Calculated properties

* Ca6STeSe4 (C2/m): r²SCAN (remark: doubtful) m_e* 0.40 m0
* MgSnAs2O8 (C2/m), on the lattice of MgSnP2O8: r2SCAN-L m_e* 0.39 m0
* MgSb4Te7 (P-3m1): HLE16 m_e* 0.17 m0
* Sn2ZnO3 (P21/m): HSE (remark: doubtful) m_e* 0.55 m0
* BaGa2HfO6 (R-3): WC m_e* 0.40 m0
* NaLiBeGeSe4 (I-4), +0.5% uniaxial strain along [001]: HSE m_e* 0.67 m0
* SrBF5 (Pmn21): rSCAN m_e* 0.61 m0
* Co4P6N12O (I-43m): BEEF-vdW (remark: not the ground state) m_e* 1.86 m0
* BaSrIn4O8 (P-31m): r²SCAN m_e* 0.30 m0
* Ba2SnI6 (R-3m), on the lattice of Sr2SnI6: r²SCAN m_e* 0.43 m0
* ordered Sr0.5Ca0.5Cu2O2 (I-4m2), +2.25% shear strain between [100] and [001]: r²SCAN (remark: doubtful: the cells may differ in a second way, such as a distortion that only some of them made, so their differences needn't come from the stated change) m_e* 0.34 m0
* In2Ga2P3As (Pm), +1.5% biaxial strain in the (001) plane: GGA-PBEsol (remark: doubtful: the gap is so narrow that the bands may be inverted) m_e* 0.05 m0
* CsMg2Cd2As3 (P-4m2): WC m_e* 0.09 m0
* Ca2ScBiO6 (Fm-3m): GGA-PBEsol (remark: doubtful) m_e* 0.51 m0
* SnGe4S3Te2 (R3m), +0.8% biaxial strain in the (0001) plane: r²SCAN m_e* 0.27 m0
* ordered RbCuS0.5Te0.5 (Amm2): vdW-DF2 m_e* 0.36 m0